{"compound": "amorphous indium gallium zinc oxide with an atomic ratio of In:Ga:Zn = 1:1:4", "system": "In atom (bonded to 6 O; 3.85 Å from the defect) at an O vacancy with one H 3.0 Å away (charge -1; as H on metal; the missing O was bonded to 1 In and 2 Zn; the metals nearest to the vacant site are In at 1.5 Å, Zn at 1.7 Å, Zn at 2.6 Å, Ga at 3.1 Å and Zn at 3.1 Å)", "method": "r²SCAN", "remark": "such values missed their lab check, which had only other elements; a learned potential made the glass; metals trap two of the electrons, and in HSE06 such forms are almost never as stable as charge +1", "¹¹⁵In quadrupolar coupling constant C_Q [MHz]": 236, "asymmetry parameter η of the electric field gradient tensor": 0.80}
{"compound": "low-density amorphous structure of InGaZnO4 at 5.24 grams per cubic centimetre", "system": "O atom (neighbours In at 2.12 Å (which has 4 O), In at 2.15 Å (5 O), Zn at 2.15 Å (4 O); 2.22 Å from the defect) at an O vacancy (charge +2; the missing O was bonded to 1 In, 1 Ga and 1 Zn; nearest metals In at 1.8 Å, Zn at 2.1 Å, Ga at 2.5 Å, Zn at 2.8 Å and Zn at 3.1 Å)", "method": "LAK with a full core hole on r2SCAN geometries", "remark": "such values missed their lab check; a learned potential made the glass; includes a lasting rearrangement of the glass", "O K-edge XANES onset shift (same atom, with defect minus without) [eV]": -0.86, "O K-edge absorption centroid shift relative to the same atom without the defect [eV]": -0.57}
{"compound": "amorphous In-Ga-Zn oxide (In:Ga:Zn = 1:3:6)", "system": "Ga atom (neighbours O at 1.86, 1.88, 1.93 and 2.17 Å; H at 1.63 Å; nearest metal Zn at 2.89 Å; 1.63 Å from the defect) at an O vacancy holding one H (charge -1; as H on metal; the missing O was bonded to 1 In, 1 Ga and 2 Zn; nearest metals Zn at 1.6 Å, Zn at 1.8 Å, Ga at 2.2 Å, In at 2.3 Å and Zn at 2.6 Å)", "method": "r2SCAN ΔSCF", "remark": "not checked against measurements; a learned potential made the glass; it may ionize in a larger cell; metals trap two of the electrons, and in HSE06 such forms are almost never as stable as charge +1; without the cell's charged background, about 0.2 eV higher per unit of positive charge", "ΔEB(Ga 2p) with respect to the pristine-film Ga average [eV]": -0.32}
{"compound": "pre-reactive complex for gas-phase ligand exchange between ScBr3 and GeH4 to form ScHBr2 and GeH3Br", "system": "multiplicity: singlet", "method": "ωB97X-D3(BJ)", "Ge-Br internuclear distance for the bond formed in going from reactants to products [Å]": 3.75, "Mayer bond order of the Ge–Br bond formed in the reaction": 0.00}
{"compound": "cubic indium oxide", "system": "Zn–Zr complex (Zn_In–Zr_In), energetically preferred configuration in each charge state", "method": "HSEsol", "remark": "the pair may not be bound; not checked against measurements", "charge-state transition level (+2/+1) referenced to the VBM [eV]": 0.09, "shift per unit pressure of the (+2/+1) defect level measured from the valence band edge, ET − EV [meV/GPa]": -11, "d(EC − ET)/dp, +2/+1 level [meV/GPa]": 46}
{"compound": "ZnO (zinc oxide)", "system": "substitutional vanadium impurity at the Zn site, total spin moment of 1 μB in the +2 charge state and 2 μB in the +1 charge state", "method": "HSE06 + one-dimensional multiphonon theory", "remark": "other routes probably dominate; such values missed their lab check badly, and real capture can be far faster", "electron-capture cross section of the +2 charge state at room temperature, direct multiphonon process [cm²]": 3.8e-16, "electron-capture cross section of the +2 charge state at 150 K, direct multiphonon process [cm²]": 8.4e-16, "electron-capture cross section of the +2 charge state at 450 K, direct multiphonon process [cm²]": 2.3e-16, "electron trapping coefficient at room temperature via direct multiphonon emission, trap charge state +2 prior to capture [cm³/s]": 9e-09, "Ea of the electron capture cross section around 300 K, defect initially in charge state +2 [eV]": -0.03, "direct nonradiative multiphonon hole capture cross section at room temperature, initial charge state +1 [cm²]": 8.8e-21}
{"compound": "Si vacancy with added H near the interface of SiO2 on Si(001) (model 2)", "system": "located in Si, interface 1 at a distance of 2.7 Å", "method": "r²SCAN", "remark": "one site in one model; includes a wider rearrangement of the stack; not checked against measurements", "binding energy of H relative to a free H atom (positive if bound), charge state +1 before and after binding [eV]": 2.83, "binding energy of H relative to a free H atom (positive if bound), charge state 0 before and after binding [eV]": 2.99, "binding energy of H relative to a free H atom (positive if bound), charge state -1 before and after binding [eV]": 2.98, "BE relative to gas-phase atomic H (EF − EV = 0 in Si, positive = favorable binding) [eV]": 2.99, "energy gained on binding a free hydrogen atom when the Fermi level lies at silicon mid-gap [eV]": 2.98, "energy required to remove H as a free atom with EF at the bottom of the Si conduction band [eV]": 2.98}
{"compound": "Al3InP4", "space_group": "No. 215", "system": "substitutional Ce impurity at the In site, ordered alloy, elemental reference states for all atomic chemical potentials", "method": "rev-vdW-DF2 with HSE06 band edges", "remark": "not checked against measurements", "formation energy (EF = Eg/2) [eV]": 0.29, "thermodynamically stable charge state at EF = E_VBM + Eg/2 [e]": 0.00}